First-principles data

Formula, Space group, Method, Result
rhombohedral thallium(III) oxychloride (TlOCl), R-3m, r2SCAN+rVV10, "barrier to sliding 1.21 meV/Å²; barrier to sliding, at the harder gap if there are two 1.21 meV/Å²"
KNbOBr4, C2, r2SCAN+rVV10, barrier to sliding 4.50 meV/Å²
rhombohedral GdSbBr6, R3, r2SCAN+rVV10, barrier to sliding 1.09 meV/Å²